[RPBE] tungsten–aluminum interface formed by joining the bcc W(110) and fcc Al(111) surfaces, layers listed bottom to top, 14:15 commensurate supercell, up to 1.6% strain, close-packed directions misaligned by 11° between successive crystals (remark: the same calculation in r2SCAN missed its lab check; an idealized interface): work of adhesion (between the lower W and the upper Al) = 3.48 J/m²
[DFT-PBEsol] hcp Ru(0001) / Si-terminated fluorite NiSi2(111) junction, layers listed bottom to top, 13:7 commensurate supercell, up to 1.7% strain, close-packed directions misaligned by 5° between successive crystals (remark: the same calculation in r2SCAN missed its lab check; an idealized interface): work of adhesion (between the lower Ru and the upper NiSi2) = 3.85 J/m²
[DFT-PBEsol] CsCl-type IrAl(110) / 4 atomic planes of hcp Ru(0001) / CsCl-type IrAl(110) junction, bottom-to-top order, commensurate at 5:10:5 surface unit cells, ≤3.2% strain, close-packed directions aligned (remark: the same calculation in r2SCAN missed its lab check; an idealized interface): work of adhesion (between the Ru and the upper IrAl) = 4.40 J/m²
[DFT-PBEsol] the CsCl-type RhAl(110) / 4 atomic planes of bcc Ta(110) / CsCl-type RhAl(110) junction, listed from the bottom up, matched at 4:6:4 surface cells, strained by up to 2.7%, each crystal's close-packed rows turned from the last one's by 16° then 16° (remark: the same calculation in r2SCAN missed its lab check; an idealized interface): work of adhesion (between the Ta and the upper RhAl) = 4.11 J/m²
[RPBE] (111)_fcc/(10-10)_hcp interphase boundary between Cu and Ru, layers listed bottom to top, 10:5 commensurate supercell, up to 1.8% strain, close-packed directions misaligned by 19° between successive crystals (remark: the same calculation in r2SCAN missed its lab check; an idealized interface): work of adhesion (between the lower Cu and the upper Ru) = 2.65 J/m²
[RPBE] the fcc Ir(111) / 7 atomic planes of hcp Ti(0001) / fcc Ir(111) junction, listed from the bottom up, matched at 16:13:16 surface cells, strained by up to 1.8%, each crystal's close-packed rows turned from the last one's by 14° then 14°, the two leads twinned (remark: the same calculation in r2SCAN missed its lab check; an idealized interface): work of adhesion (between the Ti and the upper Ir) = 4.87 J/m²
[DFT (r2SCAN)] interface between fcc Rh(111) and CsCl-type NiAl(110), stacking listed from the bottom, 13:7 coincidence supercell, up to 0.8% strain, close-packed rows aligned (remark: this method missed its lab check; an idealized interface; it has moments that may be an artifact): work of adhesion (between the lower Rh and the upper NiAl) = 4.13 J/m²
[RPBE] fcc Rh(111) / 1 atomic plane of hcp Ru(0001) / fcc Rh(111) junction, listed from the bottom up, strained by up to 0.4%, close-packed rows parallel, the two leads twinned (remark: the same calculation in r2SCAN missed its lab check; an idealized interface): work of adhesion (between the Ru and the upper Rh) = 4.35 J/m²